Calculated properties

r²SCAN+rVV10 run on Ba₄In₂Te₂S₅ [P4/mbm] finished: magnetic moment per atom = 0.00 Bohr magnetons per atom